First-principles data

| Formula | Case | Method | Remark | E_B(C 1s) (adsorbate-free surface E_vac = 0, calibrated to one experimental line) [eV] |
|---|---|---|---|---|
| bare Si(100) in the p(2×2) buckled-dimer reconstruction | C atom (in C6H18N3Ti; bonded to 3 H and N; C-N 1.48 Å) of the adsorbed product of the step Ti(NMe2)4 → Ti(NMe2)3* + NMe2*, adsorbed at a surface density of 0.85 × 10¹⁴ per cm² | HSE06 ΔSCF on r2SCAN+rVV10 geometries | its lab check passed, but had no case like this; the product may have lower forms | 291.29 |